Calculated properties

| compound | space group | case | method | Seebeck coefficient at 300 K (doping 1e+18 per cm³) [μV/K] | Seebeck coefficient at 300 K (doping 1e+19 per cm³) [μV/K] | Seebeck coefficient at 300 K (doping 1e+20 per cm³) [μV/K] | Seebeck coefficient at 300 K (doping 1e+21 per cm³) [μV/K] |
|---|---|---|---|---|---|---|---|
| Ag3AsSe4 | I-42m, #121 | holes | HSE06 with spin–orbit coupling | 524 | 329 | 158 | 70 |